First-principles data

| Compound | System | Functional | Remark | Result |
|---|---|---|---|---|
| Mo(acac)3 adsorbed on Mo(110) precovered with 1.1 acac per nm² | 1.75 nm² cell, acac: acetylacetonate | RPBE//rev-vdW-DF2 | the same calculation in rev-vdW-DF2 missed its lab check on clean surfaces; the layer rearranges into a higher form than its reference, and a lower one may exist; the search may have missed a lower arrangement of the layer | E_ad (negative = bound) -0.48 eV; coverage-induced change in adsorption energy from the clean surface (positive if weaker) 1.51 eV |
| SiH(NMe2)3 adsorbed on hydroxylated β-Ga2O3(010), with 5.8 terminal OH and 5.8 bridging OH per nm² | coverage 0.73 × 10¹⁴ cm⁻², molecular state | r2SCAN+rVV10 | not checked against measurements | energy of adsorption, negative when adsorption is favorable -0.99 eV |
| GeH₄ on bare h-La₂O₃(0001) | coverage 0.83 × 10¹⁴ cm⁻², molecular state | RPBE-D3//r2SCAN+rVV10 | not checked against measurements | energy of adsorption, negative when adsorption is favorable -0.27 eV |
| hexafluoroacetylacetone (enol) adsorbed on fluorinated monoclinic ZrO2(-111), with 18.0 F per nm² | coverage 0.75 × 10¹⁴ cm⁻², molecular state | rev-vdW-DF2//r2SCAN+rVV10 | not checked against measurements; the surface is metastable, as it has a lower form; a bond of the surface opens | energy of adsorption, negative when adsorption is favorable -1.11 eV |
| adsorbed HCOOH on Rh(111) bearing 1.3 preadsorbed 1,1,1,5,5,5-hexafluoroacetylacetonate (hfac) groups per nm² | 1.57 nm² cell, hfac: hexafluoroacetylacetonate | optB88-vdW//rev-vdW-DF2 | the same calculation in rev-vdW-DF2 missed its lab check on clean surfaces | E_ad (negative = bound) -0.96 eV |
| Cl2 adsorbed on hydroxylated bixbyite In2O3(111), with 3.4 bridging OH per nm² | coverage 0.56 per nm², intact | ωB97M-V//r2SCAN+rVV10 | not checked against measurements; partly dissociated, with a bond stretched by over 18%; a bond of the surface opens | energy of adsorption, negative when adsorption is favorable -0.48 eV |
| SiI₃OCH₃ on Si-terminated ZrSi₂(021) (cell axes c < a < b) | - | rev-vdW-DF2 | this method missed its lab check | E_ad (negative = bound) -0.87 eV; formation energy referenced to gas-phase CH₄, H₂O, SiH₄, HI and H₂ -2.63 eV |
| cyclo[CHCHCHCHCHCHCHCH]/η2-CuAl(001), Al/Cu termination, axes b < c < a | - | rev-vdW-DF2 | this method missed its lab check | E_ad (negative = bound) -2.53 eV; formation energy relative to CH₄(g) and H₂(g) 8.04 eV |